Compound & Space group & Case & Theory & Remark & Magnetization M [Bohr magnetons per atom] & expt. \\
\hline
Au$_7$Co & Fm$\bar{3}$m, cubic & - & SCAN+rVV10 & not the ground state & 0.26 & - \\
AgNi$_2$AlO$_4$ & I$\bar{4}$2m, tetragonal & +2.4% biaxial strain parallel to (110) & HSE03 & - & 0.50 & - \\
LaMn$_2$Ge$_2$ & Fmmm, orthorhombic & - & DFT (PBEsol) & - & 0.75 & LaMn2Ge2 (I4/mmm): saturation moment per atom 0.62 μB (single crystal, 0 K, magnetization) \\
PdMn7 & Fm-3m & -3% biaxial strain in the (001) plane & MVS & doubtful: the cells may be in different spin or electronic states, so their differences needn't come from the stated change & 1.53 & - \\
C38-type MnAlGe & - & -2% biaxial strain parallel to (110) & DFT-LDA & - & 0.57 & unstrained MnAlGe (Cu2Sb type, P4/nmm): saturation moment per atom 0.567 μB \\
BaIr & R$\bar{3}$m, rhombohedral & at 2 GPa & r2SCAN+SOC & doubtful & 0.20 & - \\
Sr$_2$PtCo$_3$ & R$\bar{3}$m, rhombohedral & - & hybrid DFT (HSE06) & - & 0.85 & - \\
PdNi2Al & P4/mmm & at 5 GPa & LDA (VWN) & - & 0.11 & - \\
FeRu$_3$Al$_4$ & P4/mmm, tetragonal & in the FeNi$_3$Al$_4$ lattice & DFT (r2SCAN) & - & 0.16 & - \\
Hg2MnZnS2Se2 & Cm & - & TASK & not the ground state & 0.63 & - \\
MnInAl & P4$_2$/mmc, tetragonal & - & DFT (PBEsol) & not the ground state & 0.52 & - \\
VMoSe$_4$ & P$\bar{6}$m2, hexagonal & - & r2SCAN+rVV10 & - & 0.17 & - \\